Calculated properties

DFT-r2SCAN gives intermetallic Cu3Sn (311) (Pm-3m) (10.3 Å thick film) an electronic DOS in a window of about ±0.2 eV centered on the Fermi energy of 0.316 states/eV per atom.
DFT-PBEsol gives a (001) slab of intermetallic Rh3Ni4 (thickness ≈ 12 Å, indexed as {100} in the underlying cubic cell) (remark: doubtful) an electronic DOS in a window of about ±0.2 eV centered on the Fermi energy of 1.776 states/eV per atom.
DFT-PBEsol predicts that intermetallic SrCa3Rh (001) (P-1) (7.0 Å thick film) has an electronic DOS in a window of about ±0.2 eV centered on the Fermi energy of 0.774 states/eV per atom.
DFT-HSE06 predicts that the (10-10) surface of RhAl2 (P-62m) (12.3 Å film) has an electronic DOS in a window of about ±0.2 eV centered on the Fermi energy of 0.340 states/eV per atom.
DFT-HSE06 gives intermetallic BaPtPdAl2 (110) (Cmme) (6.7 Å thick film) (remark: doubtful) an electronic DOS in a window of about ±0.2 eV centered on the Fermi energy of 0.400 states/eV per atom.
r²SCAN+SOC predicts that a (001) slab of palladium arsenide Pd4As (P-421c) (11.3 Å thick film) has an electronic DOS in a window of about ±0.2 eV centered on the Fermi energy of 0.589 states/eV per atom.
DFT (LDA) gives intermetallic AuAg4In (100) (Cmmm) (6.1 Å thick film) (remark: doubtful) an electronic DOS in a window of about ±0.2 eV centered on the Fermi energy of 0.296 states/eV per atom.
DFT (LDA) predicts that a (11-20) slab of titanium tin nitride Ti2SnN (P63/mmc) (6.3 Å thick film) has an electronic DOS in a window of about ±0.2 eV centered on the Fermi energy of 0.529 states/eV per atom.